Task: estimate the transition-state theory on rev-vdW-DF2//r2SCAN+rVV10 result for the reaction CH3O3S* + H2 → MeSO3H + H* at a full inhibitor layer of methanesulfonic acid (bound by MeSO3H → CH3SO3* + ½ H2; 6.1 per nm²) on bare W(110) (1.48 nm² cell, gas at 10 Pa) (remark: r2SCAN+rVV10 missed its lab check on layers' densities and losses; a higher saddle may lie on the way; the loss may only thin the layer).
Answer: base-10 logarithm of the per-site net rate in s⁻¹ at 150 °C, assuming no competing reactions -9.4, base-10 logarithm of the per-site net rate in s⁻¹ at 250 °C, assuming no competing reactions -7.0, base-10 logarithm of the per-site net rate in s⁻¹ at 350 °C, assuming no competing reactions -5.3 and base-10 logarithm of the per-site net rate in s⁻¹ at 450 °C, assuming no competing reactions -4.1

Q: What does DFT-LDA give for tetragonal (P42/nmc) ZrO2 with Al on 9.38% of the cation sites and V on 9.38% of the cation sites (stress-free, one quasi-random Zr26Al3V3O64 cell) (remark: the same calculation in r2SCAN+rVV10 missed its lab check; the tetragonal cell is distorted, and is tetragonal only on average; the cell is held, and may deform if free; linear only in small fields)?
A: The tr(ε^S)/3 (static, relative) is 37.7, the minimum principal value of the static relative permittivity tensor at fixed strain is 20.8, the intermediate principal value of the clamped static dielectric tensor is 40.2 and the maximum principal value of the clamped static dielectric tensor (constant strain) is 52.3.

Q: What does r2SCAN meta-GGA give for P on Si's site next to P on Si's site in beta-Si3N4 (P63/m) (charge -2, C1 symmetry, local vibrational mode: the highest of 4 found about its light atoms, mainly a stretch of N-P) (remark: further local modes may be missing)?
A: The harmonic ¹⁴N → ¹⁵N isotope shift for an N atom 1.53 Å from the defect P atom is -32.4 cm^-1.

Q: What does r2SCAN meta-GGA give for an In atom (bonded to 6 O; 3.04 Å from the defect) at interstitial H (charge +1; as a hydroxyl; nearest metals In at 2.5 Å, In at 2.7 Å, In at 2.7 Å, In at 2.9 Å and In at 3.0 Å) in amorphous InGaO_x (In/Ga = 3/1) (remark: not checked against measurements; a learned potential made the glass; includes a lasting rearrangement of the glass; without the cell's charged background, about 0.2 eV higher per unit of positive charge; with the core hole its sign may differ)?
A: The initial-state chemical shift of the In 1s binding energy from its mean in the defect-free film is -0.10 eV and the In 1s binding energy shift in the initial-state approximation, relative to the same atom without the defect is -0.18 eV.